Calculated properties

According to r2SCAN+rVV10, a Rh2P(111) [Fm-3m]/YF3(101) [Pnma] stack (remark: this method failed a lab check: work of separation) has a W_sep of 0.48 J m⁻².